Calculated properties

MACE-MPA-0+D3(BJ) (machine-learned potential) gives HfPd2O6 (P-31m) a ΔH_f of -1.50 eV/atom.